We ran r2SCAN+rVV10 on Lu/Nb co-doped tetragonal ZrO₂ (P42/nmc) with 6.25% Lu and 6.25% Nb on the cation sites (0 GPa, Zr₂₈Lu₂Nb₂O₆₄ quasirandom supercell, single configuration) (remark: this method missed its lab check) and found that its energy difference from the polar Pca2_1 phase, E − E(Pca2_1) is 17.3 meV per formula unit.